DFT results

compound  symmetry  system  method  d_min(Ni–Si), q = +2 [angstrom]  nickel displacement from the lattice site in the +2 charge state [angstrom]  d_min(Ni–Si), q = +1 [angstrom]  nickel displacement from the lattice site in the +1 charge state [angstrom]  d_min(Ni–Si), q = 0 [angstrom]  nickel displacement from the lattice site in the 0 charge state [angstrom]
4H-SiC  P63mc  Ni on C's site, on the 2a site with 4 Si neighbours at a mean 1.89 Å  DD-RSH-CAM  2.12  1.32  2.09  0.35  2.04  0.32